With r2SCAN+U, we obtain for Na$_2$TiCl$_6$ (sodium hexachlorotitanate(IV)) (space group P$\bar{3}$1c) a net moment of 0.00 μB per atom.